DFT results

crystal & symmetry & system & method & shortest interatomic distance from As in the bulk crystal (charge state +1) [Å] & Lowdin charge of As, bulk defect in charge state +1 [e] & Hirshfeld magnetic moment of As in the bulk in charge state +1 [μ_B] \\
\hline
aluminum arsenide & #216 & As_Al substitutional defect in the Al core of a 60° full dislocation, Burgers vector 1/2⟨110⟩, line along ⟨110⟩, glide plane (111), core structure: glide set, with a 5/7 ring and a single period, one defect per 16.1 Å of line & r2SCAN & 2.55 & 0.25 & 0.07 \\